Simulation summary

| crystal | space group | system | method | computed band gap [eV] | observed |
|---|---|---|---|---|---|
| hexagonal YSi₂ | - | under uniaxial strain of +1.2% in the [1-100] direction | PBEsol | 0.00 | unstrained YSi2 (phase not stated): band gap 0 eV (metallic, no gap) |
| rutile SnO2 | P42/mnm | - | HSE06 | 2.90 | band gap 3.5 eV (n-type electrode) |
| cubic Ru₂LiSi | Fm-3m, No. 225 | constrained to the LiCo₂Si lattice | PBEsol | 0.00 | - |
| tetragonal AlPt₄ | I4/m, No. 87 | - | LDA | 0.00 | - |
| SrMg3Si2 | Pn-3m | - | HSE06 | 0.45 | - |
| trigonal ZnO | P3m1, No. 156 | - | GW (G₀W₀@HSE06) | 2.97 | ZnO (wurtzite, P63mc): band gap 3.2 eV |
| tetragonal TiAg₂BeSe₄ | I-4, No. 82 | at a pressure of 3 GPa | HLE16 | 1.15 | - |
| orthorhombic TiHfN | Cmmm, No. 65 | - | optB88-vdW | 0.00 | - |